Simulation summary

crystal & system & functional & remark & Bader charge on a single Al atom at 1.6 Å from the defect centre [e] & Bader charge on a single O atom at 1.9 Å from the defect centre [e] & O QTAIM charge (single atom, 2.3 Å from the defect centre, lower-valued of 2 site types there) [e] & q$_{Bader}$(O) for one atom 2.3 Å from the defect center (higher of 2 distinct values at this distance) [e] & Bader charge on a single O atom at 2.4 Å from the defect centre [e] & Bader charge on a single Al atom at 2.6 Å from the defect centre [e] \\
\hline
sapphire (alumina) & Cl substituting for O complexed with Cl substituting for O, charge 0 & DFT-r2SCAN & leaves out electrons in basins with no nucleus & 2.07 & -1.70 & -1.70 & -1.63 & -1.70 & 2.49 \\